Simulation summary

Crystal  Space group  Case  Theory  Remark  Electron affinity χ [eV]
Sn3MgO4  Amm2  sheet, 1 layer  vdW-DF  doubtful  1.83
Ge$_2$SSe  P2$_1$/m  atomically thin sheet, number of layers: 2  r²SCAN+rVV10  -  3.53
In2SeS  P63mc  sheet, 1 layer  HSE06@PBE  doubtful  4.33
As$_2$Se$_3$  R$\bar{3}$m  atomically thin sheet, number of layers: 2  HSE06+D3(BJ)  -  4.52
NbTaO$_5$  Pmn2$_1$  (100)-oriented surface, 7.7-Å-thick slab  PBE  -  3.96
BiSb$_3$Te$_6$  Pm  atomically thin sheet, number of layers: 2  RPBE+D3  -  4.23
CdHg2Te3  P3m1  (11-20) surface, 9.2 Å film  PBEsol  -  4.19
GeSi$_5$  Imm2  (010)-oriented surface, slab thickness 11.6 Å, H-passivated  PBE0@PBE  -  3.06